tungsten rhenium sulfide (WReS$_{4}$), I on the S site (I$_\text{S}$) (site 3 of 4) in a sheet, 1 of 24 replaced by r2SCAN+SOC (remark: doubtful: a missing or small moment may come from starting with too little spin, or none) => work function 5.6 eV
scandium aluminum germanide (Sc$_{2}$Al$_{3}$Ge$_{2}$), slab cut parallel to the (100) plane, around 10 Å in thickness, indices relative to the ordered structure's axes by mBEEF => DOS within ~0.2 eV of E$_{F}$ 0.533 states/eV per atom
hafnium platinum aluminum antimonide (Hf$_{2}$Pt$_{2}$AlSb) (space group I-42d, No. 122) by HSE06 => theoretical minimum direct energy gap 1.362 eV, hole effective mass (harmonic mean over directions) 0.510 m_e
B2NP (space group P-4m2), (100) surface, 4.3 Å film by r2SCAN => surface energy σ 1.8 J m-2
yttrium zirconium arsenide (YZrAs) (space group P4/nmm, No. 129), (100)-oriented surface, slab thickness = 8.1 Å by PET-OMAD-S (machine-learned potential) => surface energy σ 1.4 J m-2
hafnium diselenide (space group Pca2$_{1}$, No. 29) by HSE06 => ΔH$_{f}$ -1.3 eV per atom
Sn$_{3}$S$_{2}$Se$_{4}$ (space group C2/m, No. 12) by LDA (remark: doubtful) => effective mass of electrons 0.26 m_e
Ba$_{3}$SiS$_{2}$O$_{3}$ (space group R3m, No. 160) by HSE06 (remark: doubtful: the cell and its end members may not have kept one structure) => ΔH$_{mix}$ relative to Ba$_{3}$SiO$_{5}$ (P-43m) and Ba$_{3}$SiS$_{5}$ (P-43m) -2.036 meV/atom
SrGa2Al6 (space group P4/mmm), neutral Al-on-Ga antisite, 36-atom cell, from the pure elements by PBEsol => energy of formation 0.5 eV
iron boride (Fe$_{3}$B$_{2}$) (space group P4/mbm, No. 127) by PBEsol => DOS within ~0.2 eV of E$_{F}$ 0.821 states/eV per atom, spin polarization P close to the Fermi level -25.30 %, G$_{H}$ 140.0 GPa, aggregate Young's modulus Y (VRH) 355.7 GPa, elastic tensor component C$_{11}$ 429.4 GPa, elastic tensor component C$_{12}$ 164.4 GPa
SrSbAsO6 (space group P312), (11-20) surface, 10.2 Å film by PBEsol+D3(BJ) (remark: doubtful: it includes the strain energy of another functional's geometry) => surface energy σ 1.4 J m-2
Hf2CuSi4 (space group Cmcm), (001) surface, 7.3 Å film by r2SCAN (remark: doubtful: it includes the strain energy of another functional's geometry) => surface energy σ 1.9 J m-2
copper molybdenum bromide (Cu$_{2}$MoBr$_{6}$) (space group R-3, No. 148) by PET-OMat-S (machine-learned potential) (remark: doubtful: it includes the strain energy of another functional's geometry) => ΔH$_{f}$ -0.5 eV per atom
Mg6NiO8 (space group Fm-3m), neutral Li interstitial, 60-atom cell by r2SCAN => maximum host-atom displacement 0.276 Å
CdSnZn2Te4 (space group C2/m), (100) surface, 6.8 Å film by optPBE-vdW => DOS within ~0.2 eV of E$_{F}$ 0.271 states/eV per atom
intermetallic Ta$_{5}$Pd (space group Cmmm, No. 65), (100)-oriented surface, slab thickness = 9.2 Å by PBEsol => work function 4.6 eV